Computed values

Task: estimate the r2SCAN-D4//ωB97X-D3(BJ) result for the gas-phase dissociation ZnH(SMe) → Zn(SMe) + H (remark: not checked against measurements).
Answer: bond dissociation energy (BDE) at 0 K 3.24 eV

Q: What does CCSD(T)//ωB97X-D3(BJ) give for the gas-phase dissociation MoMe3 → MoMe2 + CH3 (remark: not checked against measurements)?
A: The bond dissociation energy (BDE) at 0 K is 2.48 eV.

Q: What does r2SCAN-D4//ωB97X-D3(BJ) give for the gas-phase dissociation TiCl2(OH) → TiCl2 + OH (remark: not checked against measurements)?
A: The bond dissociation energy (BDE) at 0 K is 5.04 eV.

Task: estimate the B2GP-PLYP-D3(BJ)//ωB97X-D3(BJ) result for the gas-phase dissociation IrI(CO)3 → Ir(CO)3 + I (remark: not checked against measurements).
Answer: bond dissociation energy (BDE) at 0 K 3.09 eV

Task: estimate the B2GP-PLYP-D3(BJ)//ωB97X-D3(BJ) result for the unimolecular decomposition of GaHFCl(g) to GaHF(g) and Cl(g) (remark: not checked against measurements).
Answer: bond dissociation energy (BDE) at 0 K 4.32 eV

Task: estimate the PBE0-D3(BJ)//ωB97X-D3(BJ) result for the gas-phase dissociation ZrCl(OMe)3 → ZrCl(OMe)2 + OCH3 (remark: not checked against measurements).
Answer: bond dissociation energy (BDE) at 0 K 4.69 eV

Q: What does r2SCAN-D4//ωB97X-D3(BJ) give for the unimolecular decomposition of SiHBr$_3$(g) to SiHBr$_2$(g) and Br(g) (remark: not checked against measurements)?
A: The bond dissociation energy (BDE) at 0 K is 3.79 eV.

Q: What does ωB97M-V//ωB97X-D3(BJ) give for the unimolecular decomposition of SeBr(NH$_2$)(g) to Se(NH$_2$)(g) and Br(g) (remark: not checked against measurements)?
A: The bond dissociation energy (BDE) at 0 K is 1.99 eV.

Task: estimate the r2SCAN-D4//ωB97X-D3(BJ) result for the gas-phase dissociation Mo(dmae)2 → Mo(dmae) + dmae (dmae: 2-dimethylaminoethoxo) (remark: not checked against measurements; a ground state's spin is unsure).
Answer: bond dissociation energy (BDE) at 0 K 4.63 eV

Q: What does ωB97M-V//ωB97X-D3(BJ) give for the unimolecular gas-phase decomposition of Sb(CF$_3$)$_2$ to Sb(CF$_3$) + CF$_3$ (remark: not checked against measurements)?
A: The bond dissociation energy (BDE) at 0 K is 2.24 eV.

Task: estimate the ωB97M-V//ωB97X-D3(BJ) result for the gas-phase dissociation HtBu-amd → CH3C(NH)NC(CH3)3 + tBu (parent molecule: N,N'-di-tert-butylacetamidine) (remark: not checked against measurements).
Answer: bond dissociation energy (BDE) at 0 K 3.29 eV

Task: estimate the B2GP-PLYP-D3(BJ)//ωB97X-D3(BJ) result for the gas-phase dissociation Ta(OEt)4 → Ta(OEt)3 + OEt (remark: not checked against measurements; a structure keeps a stray imaginary mode).
Answer: bond dissociation energy (BDE) at 0 K 3.83 eV